Formula & System & Functional & Result \\
\hline
isolated neutral Ca–Au atom pair & sign convention: + for a positive Au end, state: lowest found & scalar-relativistic r2SCAN & dipole moment at R = 2.2 Å -1.13 D \\
gaseous WF6(NHMe2) & name: (dimethylamine)hexafluorotungsten & ωB97M-V without VV10//ωB97X-D3(BJ) & electric dipole moment 5.90 D \\
gaseous RhCp(C2Me2)(CO) & C2Me2: 2-butyne & PBE0-D3(BJ) & electric dipole moment 2.15 D; highest occupied molecular orbital eigenvalue, ε$_{HOMO}$ -5.71 eV; computed E$_{gap}$ (HOMO-LUMO) 5.17 eV; ZPE 469.8 kJ/mol; standard entropy S° at 298 K 482 J/(mol K); harmonic wavenumber of the most intense infrared absorption 2083 1/cm \\
gaseous Ti(OH)3 & name: trihydroxotitanium & ωB97M-V without VV10//ωB97X-D3(BJ) & electric dipole moment 0.01 D \\
gaseous GaMeBr2 & name: dibromo(methyl)gallium & ωB97M-V without VV10//ωB97X-D3(BJ) & electric dipole moment 2.56 D \\
gaseous ZrCl3(StBu) & - & PBE0-D3(BJ) & electric dipole moment 3.13 D; highest occupied molecular orbital eigenvalue, ε$_{HOMO}$ -7.60 eV; computed E$_{gap}$ (HOMO-LUMO) 4.96 eV; ZPE 334.2 kJ/mol; standard entropy S° at 298 K 498 J/(mol K); harmonic wavenumber of the most intense infrared absorption 421 1/cm \\
gaseous Al(CH3NCH2)(N(CH3)2)2 & - & ωB97X-D3(BJ) & electric dipole moment 1.13 D \\
gaseous Cr(C2H4)(CO)5 & - & PBE0-D3(BJ) & electric dipole moment 2.66 D; highest occupied molecular orbital eigenvalue, ε$_{HOMO}$ -6.81 eV; computed E$_{gap}$ (HOMO-LUMO) 5.54 eV; ZPE 258.1 kJ/mol; standard entropy S° at 298 K 485 J/(mol K); harmonic wavenumber of the most intense infrared absorption 2077 1/cm \\
gaseous Mo(CO)5(CNMe) & name: pentacarbonyl(methyl isocyanide)molybdenum & ωB97M-V without VV10//ωB97X-D3(BJ) & electric dipole moment 6.33 D \\
gaseous RhH(SiHCl2)Cl(PF3)2 & - & ωB97X-D3(BJ) & electric dipole moment 2.95 D \\
isolated neutral F–Fe atom pair & sign convention: + for a positive Fe end, state: lowest found & scalar-relativistic r2SCAN & dipole moment at R = 0.125 Å -1.01 D; dipole moment at R = 0.15 Å -1.33 D; dipole moment at R = 0.2 Å -0.65 D; dipole moment at R = 0.25 Å 2.51 D; dipole moment at R = 0.3 Å 2.03 D; dipole moment at R = 0.35 Å 1.23 D \\
gaseous Hf(tBu)4 & - & PBE0-D3(BJ) & electric dipole moment 0.00 D; highest occupied molecular orbital eigenvalue, ε$_{HOMO}$ -6.29 eV; computed E$_{gap}$ (HOMO-LUMO) 5.76 eV; ZPE 1257.5 kJ/mol; standard entropy S° at 298 K 705 J/(mol K); harmonic wavenumber of the most intense infrared absorption 2983 1/cm \\
gaseous Fe(OH)(Me-amd) & name: (N,N'-dimethylacetamidinato)(hydroxo)iron & ωB97M-V without VV10//ωB97X-D3(BJ) & electric dipole moment 3.87 D \\
isolated neutral Ga–Sn atom pair & sign convention: + for a positive Sn end, state: lowest found & scalar-relativistic r2SCAN & dipole moment at R = 0.3 Å -1.16 D; dipole moment at R = 0.35 Å -1.23 D; dipole moment at R = 0.4 Å -1.91 D; dipole moment at R = 0.45 Å -0.31 D; dipole moment at R = 0.5 Å -1.75 D; dipole moment at R = 0.6 Å -2.46 D \\
an isolated pair of neutral O and Ca atoms & lowest electronic state found, positive if the Ca end is positive & scalar-relativistic r2SCAN & dipole moment at R = 0.35 Å 1.26 D; dipole moment at R = 0.4 Å -0.51 D; dipole moment at R = 0.45 Å -1.80 D; dipole moment at R = 0.5 Å 0.56 D; dipole moment at R = 0.6 Å -0.20 D; dipole moment at R = 0.7 Å -0.19 D \\
gaseous Se(tBu)Cl & name: (tert-butyl)chloroselenium & ωB97M-V without VV10//ωB97X-D3(BJ) & electric dipole moment 2.65 D \\
gaseous P(NCO)3 & - & PBE0-D3(BJ) & electric dipole moment 0.61 D; highest occupied molecular orbital eigenvalue, ε$_{HOMO}$ -7.80 eV; computed E$_{gap}$ (HOMO-LUMO) 6.75 eV; ZPE 112.1 kJ/mol; standard entropy S° at 298 K 414 J/(mol K); harmonic wavenumber of the most intense infrared absorption 2361 1/cm \\
gaseous AlMe(NEt2) & name: (diethylamido)(methyl)aluminium & ωB97M-V without VV10//ωB97X-D3(BJ) & electric dipole moment 0.58 D \\
gaseous Hf(OiPr)2 & name: diisopropoxohafnium & ωB97M-V without VV10//ωB97X-D3(BJ) & electric dipole moment 1.90 D \\
gaseous GeCl3(OtBu) & name: (tert-butoxy)trichlorogermane & ωB97M-V without VV10//ωB97X-D3(BJ) & electric dipole moment 2.55 D \\
gaseous W(OSiH2OSiH2OH)F5 & - & ωB97X-D3(BJ) & electric dipole moment 2.70 D \\
gaseous Ge(NH2)4 & name: tetraaminogermane & ωB97M-V without VV10//ωB97X-D3(BJ) & electric dipole moment 0.00 D \\
gaseous MoH(CO)2(NO) & - & ωB97X-D3(BJ) & electric dipole moment 3.24 D \\
gaseous BH2CH3 & - & ωB97X-D3(BJ) & electric dipole moment 0.71 D \\